First-principles data

r²SCAN run on CuLa2 (Cmcm) finished: colour CIELAB (L*) = 85, colour CIELAB (a*) = 0.00, colour CIELAB (b*) = 7, colour CIELAB (C*) = 7
r²SCAN+rVV10 run on SbAs3 (R-3m) finished: colour CIELAB (L*) = 77, colour CIELAB (a*) = 2, colour CIELAB (b*) = 0.00, colour CIELAB (C*) = 2
r²SCAN+rVV10 run on ScCu2Bi2O4S2 (I4/mmm) finished: colour CIELAB (L*) = 56, colour CIELAB (a*) = -2, colour CIELAB (b*) = 4, colour CIELAB (C*) = 4
r²SCAN run on Pd3Ca2Sr2 (C2/m) finished: colour CIELAB (L*) = 75, colour CIELAB (a*) = 3, colour CIELAB (b*) = 9, colour CIELAB (C*) = 10
r²SCAN run on In2CuLa2 (C2/m) finished: colour CIELAB (L*) = 78, colour CIELAB (a*) = -2, colour CIELAB (b*) = 5, colour CIELAB (C*) = 5
r²SCAN run on Cu3NbO4 (I-42m) finished: colour CIELAB (L*) = 65, colour CIELAB (a*) = -3, colour CIELAB (b*) = -8, colour CIELAB (C*) = 9
r²SCAN run on ZrFeAs (I4/mmm) finished: colour CIELAB (L*) = 77, colour CIELAB (a*) = -1, colour CIELAB (b*) = 5, colour CIELAB (C*) = 5
r²SCAN run on Ga3Ru4Nb (Pmmm) finished: colour CIELAB (L*) = 77, colour CIELAB (a*) = 0.00, colour CIELAB (b*) = -2, colour CIELAB (C*) = 2
r²SCAN run on GaZn3Mg (P21/m) finished: colour CIELAB (L*) = 90, colour CIELAB (a*) = 0.00, colour CIELAB (b*) = -2, colour CIELAB (C*) = 2
r²SCAN run on AuY3N (Pm-3m) finished: colour CIELAB (L*) = 72, colour CIELAB (a*) = -5, colour CIELAB (b*) = -3, colour CIELAB (C*) = 6
r²SCAN run on CaY2Sc (P4/mmm) finished: colour CIELAB (L*) = 80, colour CIELAB (a*) = 2, colour CIELAB (b*) = 8, colour CIELAB (C*) = 8
r²SCAN run on TaBe (Cmcm) finished: colour CIELAB (L*) = 68, colour CIELAB (a*) = 6, colour CIELAB (b*) = 2, colour CIELAB (C*) = 6
r²SCAN run on Ir3ScB3 (P63/m) finished: colour CIELAB (L*) = 75, colour CIELAB (a*) = -1, colour CIELAB (b*) = -4, colour CIELAB (C*) = 4
r²SCAN run on Ca2ZnAl6 (C2/m) finished: colour CIELAB (L*) = 86, colour CIELAB (a*) = 1, colour CIELAB (b*) = 0.00, colour CIELAB (C*) = 1
r²SCAN run on SnY (Pnma) finished: colour CIELAB (L*) = 73, colour CIELAB (a*) = 2, colour CIELAB (b*) = -1, colour CIELAB (C*) = 2
r²SCAN run on Sn4AuRh3La2 (P-4m2) finished: colour CIELAB (L*) = 75, colour CIELAB (a*) = -4, colour CIELAB (b*) = 11, colour CIELAB (C*) = 12
r²SCAN run on TaTi2B6 (P6/mmm) finished: colour CIELAB (L*) = 77, colour CIELAB (a*) = -1, colour CIELAB (b*) = 2, colour CIELAB (C*) = 3
r²SCAN run on Mo10Si5P (I422) finished: colour CIELAB (L*) = 78, colour CIELAB (a*) = 1, colour CIELAB (b*) = -2, colour CIELAB (C*) = 3
r²SCAN run on Ga2Zn2La (I4/mmm) finished: colour CIELAB (L*) = 79, colour CIELAB (a*) = -1, colour CIELAB (b*) = 1, colour CIELAB (C*) = 1
r²SCAN run on Zn2NiTi (F-43m) finished: colour CIELAB (L*) = 74, colour CIELAB (a*) = 4, colour CIELAB (b*) = -6, colour CIELAB (C*) = 7
r²SCAN run on La4Ni2InB6 (R-3m) finished: colour CIELAB (L*) = 78, colour CIELAB (a*) = -2, colour CIELAB (b*) = 1, colour CIELAB (C*) = 2
r²SCAN run on Al3Au2AgY2Ca (Amm2) finished: colour CIELAB (L*) = 79, colour CIELAB (a*) = 0.00, colour CIELAB (b*) = 4, colour CIELAB (C*) = 4
r²SCAN run on Al2Au4MgSc (R-3m) finished: colour CIELAB (L*) = 84, colour CIELAB (a*) = 3, colour CIELAB (b*) = 4, colour CIELAB (C*) = 4
r²SCAN run on AuNi3N (Cmmm) finished: colour CIELAB (L*) = 72, colour CIELAB (a*) = 3, colour CIELAB (b*) = 2, colour CIELAB (C*) = 4